Ag on S's site in free-standing monolayer 2H-MoS2 by rev-vdW-DF2 (remark: not checked against measurements) → formation energy when neutral (from fcc Ag and α-S) 3.34 eV
substitutional tungsten on the selenium sublattice of an unsupported 2H-WSe2 monolayer at 2% tensile biaxial strain by HSE06 hybrid DFT (remark: not checked against measurements) → formation energy when neutral (from bcc W and solid Se) 6.32 eV, E^f(q = 0) at the W-rich limit 5.36 eV, E^f(q = 0) at the Se-rich limit 8.22 eV
substitutional defect Na_W in an unsupported 2H-WS2 sheet one monolayer thick by rev-vdW-DF2 (remark: not checked against measurements) → zero-charge formation energy from bcc Na and bcc W metals 5.05 eV